Ga6AsSb5 (Pmm2), Zn substituting for Ga (site 1 of 4), 1 in 12
functional: DFT-PBEsol
substitutional energy: 0.36 eV

ordered AlP₀.₅As₀.₅ (P-4m2, no. 115), point defect Te_P, 1-in-8 replacement
functional: DFT (LDA)
remark: doubtful: it includes the strain energy of another functional's geometry
substitutional energy: 1.30 eV

ZrSnTe4 (P-3m1), Al substituting for Sn, 1 in 4
functional: DFT-r2SCAN
remark: doubtful: it includes the strain energy of another functional's geometry
substitutional energy: -0.54 eV

yttrium nitride (P6₃/mmc, no. 194), point defect C_N, 1-in-24 replacement
functional: AM05
remark: doubtful: it includes the strain energy of another functional's geometry
substitutional energy: 4.62 eV

CrNiSe2 (P-3m1), S substituting for Se, 1 in 18
functional: DFT-PBEsol
substitutional energy: -0.50 eV

Ga1 In3 S1 Se3 (P3m1, no. 156), point defect Te_S, 1-in-4 replacement
functional: DFT (LDA)
remark: doubtful: it includes the strain energy of another functional's geometry
substitutional energy: 0.80 eV

rock-salt SnP (Fm-3m), Si substituting for P, 1 in 16
functional: DFT-PBEsol
substitutional energy: 0.67 eV

K3 Nb1 O8 (I-42m, no. 121), point defect N_O (3-fold site), 1-in-16 replacement
functional: vdW-DF
remark: doubtful: it includes the strain energy of another functional's geometry
substitutional energy: 2.51 eV

BaSrTi2O6 (R3m), Ni substituting for Ti (site 1 of 2), 1 in 8
functional: DFT-r2SCAN
substitutional energy: 8.58 eV

cubic titanium carbide, point defect Mo_Ti, 1-in-16 replacement
functional: rev-vdW-DF2
remark: doubtful: it includes the strain energy of another functional's geometry
substitutional energy: 1.20 eV

Ge1 N4 Sn1 Zn2 (Pc, no. 7), point defect Ga_Ge, 1-in-4 replacement
functional: r2SCAN+SOC
substitutional energy: 1.19 eV

Ba1 Ge1 Hg1 Se4 (Ama2, no. 40), point defect B_Ge, 1-in-4 replacement
functional: MACE-MPA-0+D3(BJ) (machine-learned potential)
substitutional energy: 0.99 eV

zirconium silicon sulfide (Cmme, no. 67), point defect Se_S, +1.6% (110) epitaxial strain, dopant fraction 1/8
functional: SevenNet-l3i5 (machine-learned potential)
substitutional energy: 0.47 eV

NaCdP (P63mc), In substituting for Cd, 1 in 8
functional: DFT-PBEsol
substitutional energy: 0.33 eV

Al1 B1 P2 (C2/m, no. 12), point defect S_P (next to 1 Al, 2 B and 1 P), 1-in-24 replacement
functional: rVV10
substitutional energy: 0.74 eV

Bi2 Ge1 S2 Te2, point defect Se_S (6-fold site) in a sheet, 1-in-8 replacement
functional: DFT-PBE
remark: doubtful: it includes the strain energy of another functional's geometry
substitutional energy: 0.00 eV